First-principles data

At the SevenNet-l3i5 (machine-learned potential) level, Ag2ZrF6 in P-31m shows a lowest optical-branch frequency at the BZ center (negative for an imaginary mode) of 35.72 cm⁻¹.
At the PET-OMAD-S (machine-learned potential) level, trigonal SrMgCu2Hg2 in No. 164 shows a lowest optical-branch frequency at the BZ center (negative for an imaginary mode) of 49.08 cm⁻¹.
According to PBEsol, hexagonal YTi2Al6 in No. 191 has a lowest optical-branch frequency at the BZ center (negative for an imaginary mode) of 122.2 cm⁻¹.
At the SOGGA level, cubic PtPb2 in No. 225 shows a lowest optical-branch frequency at the BZ center (negative for an imaginary mode) of 98.36 cm⁻¹.